Simulation summary

orthorhombic BaIn2Se4 in Fddd, #70, Fe(In), 32h site at (0.09, 0.3, 0.25) / r2SCAN+rVV10 with HSE06 band edges (remark: further charges may be stable) / charge-state transition level (0/1+) referenced to the VBM: 0.18 eV / charge-state transition level (0/1+) under the CBM: 2.49 eV / charge-state transition level (1-/0) referenced to the VBM: 1.80 eV / charge-state transition level (1-/0) under the CBM: 0.87 eV
rhombohedral Zn3In2Se6 in R3, #146, In(Zn) / HSE06 / charge-state transition level (0/1+) referenced to the VBM: 1.86 eV / charge-state transition level (0/1+) under the CBM: 0.02 eV
monoclinic Ba3SnP3 in P21/c, #14, N(P), Wyckoff position 4e at (0.34, 0.03, 0.08) / r2SCAN+rVV10 with HSE06 band edges (remark: further charges may be stable) / charge-state transition level (2-/0) referenced to the VBM: 0.96 eV / charge-state transition level (2-/0) under the CBM: 0.41 eV
Li2CdSiS4 in Pmn21, F on S's site, site 4b at 0.22 0.83 0.88 / r2SCAN with HSE06 band edges / charge-state transition level (1-/1+) referenced to the VBM: 2.65 eV / charge-state transition level (1-/1+) under the CBM: 1.21 eV
alpha-Ga2O3, H(i) / HSE06 / charge-state transition level (0/1+) referenced to the VBM: 4.60 eV / charge-state transition level (0/1+) under the CBM: 0.02 eV
monoclinic Ca5(BO3)3F in Cm, #8, N(O), 4b site (0.43, 0.23, 0.24) / HSE06 / charge-state transition level (0/1+) referenced to the VBM: 0.95 eV / charge-state transition level (0/1+) under the CBM: 5.09 eV / charge-state transition level (1-/0) referenced to the VBM: 2.72 eV / charge-state transition level (1-/0) under the CBM: 3.32 eV
orthorhombic Y2ZnS4 in Pnma, #62, Zr(Y), site 4a: 0 0 0 / r2SCAN with HSE06 band edges / charge-state transition level (0/1+) referenced to the VBM: 2.44 eV / charge-state transition level (0/1+) under the CBM: 0.94 eV / charge-state transition level (1-/0) referenced to the VBM: 3.18 eV / charge-state transition level (1-/0) under the CBM: 0.20 eV
cubic ordered InAs0.875P0.125 in F-43m, #216, V(As), site 4a: 0 0 0 / HSE06 (remark: further charges may be stable) / charge-state transition level (1+/3+) referenced to the VBM: 0.11 eV / charge-state transition level (1+/3+) under the CBM: 0.42 eV / charge-state transition level (0/1+) referenced to the VBM: 0.53 eV / charge-state transition level (0/1+) under the CBM: 0.00 eV